## zinc-blende GeC (F-43m)
GFN1-xTB (tight binding) results
K0: 159 GPa

## CoGe (#221)
PET-OMat-S (machine-learned potential) results
K0: 146 GPa

## CGeSi4 (#44)
GFN1-xTB (tight binding) results
K0: 111 GPa

## rock-salt ZrN (#225)
LDA results
K0: 286 GPa
experiment: bulk modulus 248 GPa

## Cu (Fm-3m)
PBE results
K0: 139 GPa
experiment: bulk modulus 131 GPa (approximate)

## Mg2Sb (#225), on the lattice of Mg2Pb
SevenNet-0 (machine-learned potential) results
K0: 34 GPa

## InNbS4 (#82)
PBEsol results
K0: 14 GPa

## WSiC2 (P63mc)
SevenNet-0 (machine-learned potential) results
K0: 231 GPa